BCl3 adsorption on the pristine WC(0001) slab with W termination, associative (non-dissociative) adsorption at 1.14 nm⁻² | rev-vdW-DF2 (remark: at best metastable, as a reacted form is lower in r2SCAN+rVV10) | minimum Cl-W distance between adsorbate Cl and surface W: 2.56 angstrom